Within r2SCAN meta-GGA, the In_Ca defect in SrCa2O3 (strontium calcium oxide) [P-3m1] (1 in 8) is found to have a total magnetic moment per cell of 0.998 μB and a maximum site-projected spin moment of 0.341 μB.
A neutral Se vacancy (site 3 of 7) in Hf4SSe7 [Pm] (24-atom cell) was studied in rVV10 (remark: doubtful), where its total magnetic moment per cell equals 0.442 μB and its maximum site-projected spin moment equals 0.028 μB.
The V_As× defect (site 4 of 4) in ordered AlP0.5As0.5 [R3m] (48-atom cell) was studied in optB88-vdW (remark: doubtful: the moment doesn't fit the electron count, so bands are partly filled on this k-mesh), where its total magnetic moment per cell equals 0.867 μB and its maximum site-projected spin moment equals 0.204 μB.
The In_Ti defect in TiSnS4 (titanium tin sulfide) [I-4] (1 in 5) was studied in r2SCAN meta-GGA, where its total magnetic moment per cell equals 0.999 μB and its maximum site-projected spin moment equals 0.110 μB.
The Al_Hg defect (site 2 of 2) in MgCdHgS3 (magnesium cadmium mercury sulfide) [P3m1] (1 in 6) was studied in r2SCAN meta-GGA (remark: doubtful: the moment doesn't fit the electron count, so bands are partly filled on this k-mesh), where its total magnetic moment per cell equals 0.556 μB and its maximum site-projected spin moment equals 0.059 μB.
Within AM05, the Cs_i× defect in Cs2ScCoBr6 (cesium scandium cobalt bromide) [P-3m1] (30-atom cell) is found to have a total magnetic moment per cell of 5 μB and a maximum site-projected spin moment of 1.870 μB.
Within r²SCAN+D3(BJ), Ga substituting for Te in Bi2TeO5 [Aem2] (1 in 4) is found to have a total magnetic moment per cell of 1 μB and a maximum site-projected spin moment of 0.180 μB.
Vanadium on the selenium site in calcium selenate [Cmce] (1 in 4) was studied in r2SCAN meta-GGA, where its total magnetic moment per cell equals 1 μB and its maximum site-projected spin moment equals 0.579 μB.
The Mn_Si defect (site 2 of 3) in ordered Ge0.625Si0.375 [Pm] (1 in 24) was studied in HSEsol (remark: doubtful), where its total magnetic moment per cell equals 3 μB.
The V_C× defect (site 3 of 4) in ordered Sn0.125Si0.875C [C2] (48-atom cell) was studied in r²SCAN+D3(BJ) (remark: doubtful: the run may have ended in a false, metastable or unconverged electronic or spin state), where its total magnetic moment per cell equals 2 μB and its maximum site-projected spin moment equals 0.149 μB.
Within GGA-PBEsol, a neutral I vacancy (1-fold site) in K2MnI5 [I4mm] (32-atom cell) is found to have a total magnetic moment per cell of 17 μB and a maximum site-projected spin moment of 4.001 μB.
Within PBEsol+SOC, the P_O defect (site 1 of 3) in lanthanum fluoride molybdate [C2/m] (1 in 16) is found to have a total magnetic moment per cell of 0.997 μB, a maximum site-projected spin moment of 0.337 μB and a maximum on-site orbital magnetic moment (absolute value) of 0.005 μB.
Te substituting for Br (next to 2 Ge and 1 Mn) in Mn2GeBr6 [C2/m] (1 in 24) was studied in r²SCAN+rVV10, where its total magnetic moment per cell equals 39 μB and its maximum site-projected spin moment equals 4.603 μB.
Mg2Ag4Ga2OF13 [P1] (close pair) was studied in r2SCAN meta-GGA, where its total magnetic moment per cell equals 2 μB and its maximum site-projected spin moment equals 0.537 μB.
The Re_Nb defect in monoclinic aluminum orthoniobate (1 in 6) was studied in EV93, where its total magnetic moment per cell equals 2.002 μB and its maximum site-projected spin moment equals 1.492 μB.
The V_I× defect in Tl2SeI4 [I4/mmm] (28-atom cell) was studied in GGA-PBEsol, where its total magnetic moment per cell equals 1 μB and its maximum site-projected spin moment equals 0.449 μB.
Within r2SCAN meta-GGA, the V_In× defect (site 2 of 4) in ordered In0.8Al0.2P0.4As0.6 [P1] (30-atom cell) (remark: doubtful: the moment doesn't fit the electron count, so bands are partly filled on this k-mesh) is found to have a total magnetic moment per cell of 1.204 μB and a maximum site-projected spin moment of 0.365 μB.
Within mTASK, the Cl_O defect (site 3 of 4) in shortite Na2Ca2C3O9 (11.1% Cl) is found to have a total magnetic moment per cell of 1 μB and a maximum site-projected spin moment of 0.354 μB.
Within rSCAN, a neutral Au vacancy in CsRbAuP [Amm2] (32-atom cell) (remark: doubtful: the moment doesn't fit the electron count, so bands are partly filled on this k-mesh) is found to have a total magnetic moment per cell of 0.774 μB and a maximum site-projected spin moment of 0.120 μB.
Within r2SCAN meta-GGA, the Pb_Sn defect in Na2CoSnO4 (sodium cobalt tin oxide) [P2/m] (1 in 4) is found to have a total magnetic moment per cell of 12 μB and a maximum site-projected spin moment of 2.639 μB.
Within HSE06 hybrid DFT, the N_O defect in Cd2OS [P3m1] (11.1% N) (remark: doubtful) is found to have a total magnetic moment per cell of 0.002 μB and a maximum site-projected spin moment of 0.001 μB.
Within r2SCAN meta-GGA, the Mn_Fe defect in Ca2FeSbO6 [P2_1/c] (1 in 4) (remark: not the ground state) is found to have a total magnetic moment per cell of 19 μB and a maximum site-projected spin moment of 4.064 μB.
Within rev-vdW-DF2, the V_Br× defect in bromine(I) chloride [Cmcm] (32-atom cell) (remark: doubtful: the moment doesn't fit the electron count, so bands are partly filled on this k-mesh) is found to have a total magnetic moment per cell of 0.720 μB and a maximum site-projected spin moment of 0.081 μB.
The Cl_O defect (2-fold site) in ordered Rb1.5Na0.5RuO4 [P-3m1] (1 in 24) was studied in HSE06 hybrid DFT, where its total magnetic moment per cell equals 13 μB and its maximum site-projected spin moment equals 1.361 μB.
Within r²SCAN+D3(BJ), the Au_Si defect in 2H-carborundum [P6_3mc] (1 in 36) (remark: doubtful) is found to have a total magnetic moment per cell of 3 μB.
The P_Se defect in TeOSe [P2_1/m] (1 in 8) was studied in rVV10, where its total magnetic moment per cell equals 1 μB and its maximum site-projected spin moment equals 0.472 μB.
Within DFT-LDA, a neutral In vacancy (site 4 of 4) in In4S3Se3 [Cm] (30-atom cell) is found to have a total magnetic moment per cell of 1 μB and a maximum site-projected spin moment of 0.485 μB.
The Ti_W defect in sanmartinite (zinc tungsten oxide) (1 in 4) was studied in r²SCAN+D3(BJ)-ATM, where its total magnetic moment per cell equals 2 μB and its maximum site-projected spin moment equals 0.351 μB.
Within r2SCAN meta-GGA, the Ag_Pt defect (site 3 of 5) in Pt-Ni-Cu compound Pt12Ni3Cu [P4/mmm] (8.33% Ag) (remark: doubtful) is found to have a total magnetic moment per cell of 4.901 μB.
The Ga_Bi× defect in Ga2BiSbO8 [Cmmm] (48-atom cell) was studied in r2SCAN meta-GGA (remark: doubtful), where its total magnetic moment per cell equals 1.999 μB and its maximum site-projected spin moment equals 0.691 μB.
The V_Ge× defect in CdZnGeO4 [I2_12_12_1] (28-atom cell) was studied in r2SCAN meta-GGA, where its total magnetic moment per cell equals 4 μB.
Within GGA-PBEsol, Fe substituting for Mn in Cs2MnSnTe4 [P-1] (1 in 4) is found to have a total magnetic moment per cell of 19 μB and a maximum site-projected spin moment of 4.242 μB.